Crystal, Functional, CBM of In0.25Ga0.75As0.75P0.25 relative to GaAs [eV], VBM of GaAs relative to In0.25Ga0.75As0.75P0.25 [eV], Calculated energy gap of GaAs [eV], Calculated energy gap of In0.25Ga0.75As0.75P0.25 [eV]
GaAs/In0.25Ga0.75As0.75P0.25 on GaAs(001), HSE06 + spin-orbit coupling, -0.0988, 0.0232, 1.30, 1.23